Task: estimate the RPBE result for carbon grain-boundary diffusion along the CSL Σ5 (210)[001] symmetric tilt boundary in face-centred cubic silver (remark: the same calculation in r2SCAN missed its lab check).
Answer: energy of substitutional C above the most favourable C configuration there 0.30 eV and energy of the C interstitial relative to the lowest-energy C configuration there 0.00 eV